First-principles data

Within r2SCAN+rVV10, the reaction Al-O + HCl → Al-Cl + H-O of one molecule with one Al-O bond in Al2SiO5 in the amorphous state (in the transition state of attack at Al bonded to 5 O, leaving O bonded to 3 Al at 124° and 127° to the reacting bond, a single 1.92 Å bond selected for low TS energy) (remark: a learned potential made the glass) is found to have a Bader atomic charge Q of the attacked aluminum centre of 2.51 e, a partial charge (Bader) on the leaving O of -1.61 e, a Bader charge on the Cl atom of the molecule of -0.49 e and a q_Bader(transferred H) of 0.42 e.